Computed values

formula & space group & case & functional & remark & result \\
\hline
ordered Ga$_{0.5}$Al$_{0.5}$Sb & P$\bar{4}$m2 & - & r2SCAN & - & a-axis lattice constant 4.354 angstrom; c-axis lattice parameter 18.46 angstrom \\
Sr3Zn3Al & P-1 & - & r2SCAN+D4 & - & DOS within ~0.4 eV of E$_F$ 0.651 states/eV per atom \\
Hg$_2$SiTe$_4$ & I$\bar{4}$2m & (101) face, 16.7 Å film & PBEsol & - & IP 5.17 eV \\
LaMn$_2$SiN & Cmcm & - & PET-OMat-S (machine-learned potential) & not the ground state; without LO-TO splitting & ω$_{max}$(Γ) 609 cm⁻¹ \\
LaYBC$_2$ & I4mm & (100) face, 9.4 Å film & HSE12 & - & computed band gap 0.00 eV \\
BaMg$_6$Ag$_2$ & P4/mmm & - & optB88-vdW & - & DOS within ~0.4 eV of E$_F$ 0.508 states/eV per atom \\
MgScAu$_2$Si$_2$ & P$\bar{6}$m2 & neutral silicon-site vacancy (VSi), 24-atom cell, from the pure elements & N12 & - & E$_f$ 2.15 eV \\
Y7CoI12 & R-3 & neutral I vacancy (site 1 of 2), 40-atom cell & BLYP & - & net spin magnetisation per cell 1 μ_B; largest on-site spin moment 0.331 μ_B \\